Simulation summary

Task: estimate the r²SCAN result for MnP-type MoAs (space group Pnma).
Answer: highest mode slope 2.4 cm-1/GPa, highest mode Gruneisen parameter 1.46, least Gruneisen parameter of modes from 50 cm-1 0.95 and bulk modulus 175 GPa

Q: What does r²SCAN give for La4Ge3 (space group I-43d)?
A: The highest mode slope is 2.7 cm-1/GPa, the highest mode Gruneisen parameter is 0.90, the least Gruneisen parameter of modes from 50 cm-1 is 0.5 and the bulk modulus is 52 GPa.

Task: estimate the r²SCAN result for SrNb4O11 (space group P6_322).
Answer: highest mode slope 5.0 cm-1/GPa, highest mode Gruneisen parameter 0.97, least Gruneisen parameter of modes from 50 cm-1 -1.86 and bulk modulus 173 GPa

Task: estimate the r2SCAN+U result for CuFeP2O7 (space group P1).
Answer: highest mode slope 6.0 cm-1/GPa, highest mode Gruneisen parameter 0.52, least Gruneisen parameter of modes from 50 cm-1 -0.24 and bulk modulus 99 GPa